crystal, space group, method, result
Sr3CuAu2, Pnma, DFT (r2SCAN), shear modulus 17 GPa; Young's modulus 45 GPa
Mg₄Sb₂O₉, P3̄c1, hybrid DFT (HSE06), calculated band gap 4.82 eV